HSE06 at r²SCAN's lattice gives Be at an interstitial site in wurtzite GaN (trigonal C_3v center, charge q = +2) a mean distance from Be to 3 N neighbours (for the defect's Be) of 1.678 Å.